First-principles data

We ran MACE-MPA-0 (machine-learned potential) on Mo<sub>2</sub>Sr<sub>2</sub>CP<sub>2</sub> (C2/m) and found that its modulus of rigidity (Hill average) is 36.80 GPa, its Young's modulus (Voigt–Reuss–Hill average) is 95.52 GPa, its VRH Poisson's ratio is 0.298, its longitudinal sound speed in the polycrystalline material is 4.938 km/s, its polycrystalline transverse sound velocity is 2.650 km/s and its Debye temperature (elastic) is 324.7 K.

We ran PET-OMat-S (machine-learned potential) on CoNi<sub>4</sub>Pt<sub>5</sub> (P4/mmm) and found that its modulus of rigidity (Hill average) is 87.19 GPa, its Young's modulus (Voigt–Reuss–Hill average) is 228.6 GPa, its elastic stiffness c11 is 348.3 GPa, its elastic stiffness c12 is 119.9 GPa, its elastic stiffness c13 is 158.2 GPa and its elastic stiffness c33 is 255.0 GPa.

When RhCu<sub>3</sub>Y<sub>2</sub>B<sub>4</sub>C<sub>2</sub> (C222) is calculated with MACE-MPA-0 (machine-learned potential), the modulus of rigidity (Hill average) is 66.36 GPa, the Young's modulus (Voigt–Reuss–Hill average) is 174.7 GPa, the VRH Poisson's ratio is 0.316, the longitudinal sound speed in the polycrystalline material is 6.191 km/s, the polycrystalline transverse sound velocity is 3.212 km/s and the Debye temperature (elastic) is 473.0 K.

When BaLiOH (P4/nmm) is calculated with MACE-MPA-0 (machine-learned potential), the modulus of rigidity (Hill average) is 26.31 GPa, the Young's modulus (Voigt–Reuss–Hill average) is 67.46 GPa, the elastic stiffness c11 is 82.26 GPa, the elastic stiffness c12 is 48.34 GPa, the elastic stiffness c13 is 21.72 GPa and the elastic stiffness c33 is 115.9 GPa.

When NbAlCa<sub>2</sub>O<sub>6</sub> (Fm-3m) is calculated with GGA-PBEsol, the modulus of rigidity (Hill average) is 108.1 GPa, the Young's modulus (Voigt–Reuss–Hill average) is 271.7 GPa, the elastic stiffness c11 is 342.4 GPa, the elastic stiffness c12 is 107.8 GPa and the elastic stiffness c44 is 102.4 GPa.

When MnPd5Sb (P4/mmm) is calculated with GGA-PBEsol, the modulus of rigidity (Hill average) is 61.39 GPa, the Young's modulus (Voigt–Reuss–Hill average) is 163.5 GPa, the elastic stiffness c11 is 217.5 GPa, the elastic stiffness c12 is 121.5 GPa, the elastic stiffness c13 is 142.1 GPa and the elastic stiffness c33 is 214.6 GPa.

When IrSbTe (P2<sub>1</sub>/c) is calculated with r²SCAN, the modulus of rigidity (Hill average) is 77.22 GPa, the Young's modulus (Voigt–Reuss–Hill average) is 192.6 GPa, the VRH Poisson's ratio is 0.247, the longitudinal sound speed in the polycrystalline material is 4.676 km/s, the polycrystalline transverse sound velocity is 2.709 km/s and the Debye temperature (elastic) is 313.7 K.

When Cd<sub>2</sub>PbK<sub>2</sub>Te<sub>4</sub> (C2/m) is calculated with MACE-MPA-0+D3(BJ) (machine-learned potential), the modulus of rigidity (Hill average) is 10.71 GPa, the Young's modulus (Voigt–Reuss–Hill average) is 27.34 GPa, the VRH Poisson's ratio is 0.276, the longitudinal sound speed in the polycrystalline material is 2.516 km/s, the polycrystalline transverse sound velocity is 1.399 km/s and the Debye temperature (elastic) is 142.6 K.

When MnGe (P6/mmm) is calculated with PET-OMat-S (machine-learned potential), the modulus of rigidity (Hill average) is 91.02 GPa, the Young's modulus (Voigt–Reuss–Hill average) is 220.7 GPa, the elastic stiffness c11 is 263.9 GPa, the elastic stiffness c12 is 82.52 GPa, the elastic stiffness c13 is 47.46 GPa and the elastic stiffness c33 is 269.4 GPa.

When PtRh<sub>5</sub>TaTi (Pmm2) (on the lattice of TiTaCo5Pt) is calculated with PET-OMat-S (machine-learned potential), the modulus of rigidity (Hill average) is 249.1 GPa, the Young's modulus (Voigt–Reuss–Hill average) is 645.1 GPa, the VRH Poisson's ratio is 0.295, the longitudinal sound speed in the polycrystalline material is 7.388 km/s, the polycrystalline transverse sound velocity is 3.983 km/s and the Debye temperature (elastic) is 571.8 K.

When NiIr<sub>3</sub>Si<sub>2</sub> (Ibam) is calculated with MACE-MPA-0 (machine-learned potential), the modulus of rigidity (Hill average) is 80.04 GPa, the Young's modulus (Voigt–Reuss–Hill average) is 212.1 GPa, the Γ-point frequency of the computational cell's topmost phonon branch is 376.2 cm⁻¹, the configurational energy (P-4m2 ordering taken as zero) is 13.91 meV/atom, the VRH Poisson's ratio is 0.325 and the longitudinal sound speed in the polycrystalline material is 4.840 km/s.

When NiMo<sub>2</sub>W<sub>2</sub> (P1) is calculated with PET-OMat-S (machine-learned potential), the modulus of rigidity (Hill average) is 67.48 GPa, the Young's modulus (Voigt–Reuss–Hill average) is 185.2 GPa, the VRH Poisson's ratio is 0.372, the longitudinal sound speed in the polycrystalline material is 4.937 km/s, the polycrystalline transverse sound velocity is 2.229 km/s and the Debye temperature (elastic) is 302.7 K.

When Cu<sub>2</sub>B<sub>2</sub>S<sub>3</sub>Se (P1) is calculated with PET-OMAD-S (machine-learned potential), the modulus of rigidity (Hill average) is 60.44 GPa, the Young's modulus (Voigt–Reuss–Hill average) is 154.2 GPa, the Γ-point frequency of the computational cell's topmost phonon branch is 655.6 cm⁻¹, the E<sub>rel</sub> (reference: C2 ordering, 50% unlike pairs) is 2.855 meV/atom, the VRH Poisson's ratio is 0.276 and the longitudinal sound speed in the polycrystalline material is 6.470 km/s.

When AlIn<sub>5</sub>Sb<sub>6</sub> (C222) is calculated with PET-MAD-S 1.6 (machine-learned potential), the modulus of rigidity (Hill average) is 21.17 GPa, the Young's modulus (Voigt–Reuss–Hill average) is 54.74 GPa, the VRH Poisson's ratio is 0.293, the H<sub>V</sub> (empirical estimate) is 3.196 GPa, the longitudinal sound speed in the polycrystalline material is 3.653 km/s and the polycrystalline transverse sound velocity is 1.976 km/s.

We ran EAM (force field) on CuAu<sub>3</sub> (I4/mmm) and found that its modulus of rigidity (Hill average) is 35.47 GPa, its Young's modulus (Voigt–Reuss–Hill average) is 99.00 GPa, its elastic stiffness c11 is 182.9 GPa, its elastic stiffness c12 is 147.9 GPa, its elastic stiffness c13 is 144.6 GPa and its elastic stiffness c33 is 183.7 GPa.

We ran EAM (force field) on CoPd5Ni6 (Pmm2) and found that its modulus of rigidity (Hill average) is 43.68 GPa, its Young's modulus (Voigt–Reuss–Hill average) is 119.6 GPa, its VRH Poisson's ratio is 0.369, its longitudinal sound speed in the polycrystalline material is 4.553 km/s, its polycrystalline transverse sound velocity is 2.075 km/s and its Debye temperature (elastic) is 297.2 K.